Crystal	System	Theory	Remark	Result
non-crystalline SiO2 with 4.1 surface OH groups per square nanometer	MoOCl4 adsorbed on a full inhibitor layer of ethanol (bound by EtOH + OH* → C2H5O* + H2O; 3.4 per nm²), 1.45 nm² cell	transition-state theory on optB88-vdW//r2SCAN+rVV10	not checked against measurements; one patch of a glass that a learned potential made; the slab has a lower form; with estimated vibrations	Arrhenius activation energy of molecular desorption (400 °C) 0.71 eV; log10 of the rate constant of molecular desorption in s⁻¹ (250 °C) 9.7; log10 of the rate constant of molecular desorption in s⁻¹ (400 °C) 11.2; log10 of the rate constant of molecular desorption in s⁻¹ (550 °C) 12.2
non-crystalline HfO2 with 6.7 surface OH groups per square nanometer	HCOOH adsorbed, 1.19 nm² cell	transition-state theory on ωB97M-V//r2SCAN+rVV10	not checked against measurements; one patch of a glass that a learned potential made	Arrhenius activation energy of molecular desorption (250 °C) 1.14 eV; log10 of the rate constant of molecular desorption in s⁻¹ (150 °C) 3.7; log10 of the rate constant of molecular desorption in s⁻¹ (250 °C) 6.3; log10 of the rate constant of molecular desorption in s⁻¹ (350 °C) 8.1; log10 of the rate constant of molecular desorption in s⁻¹ (450 °C) 9.3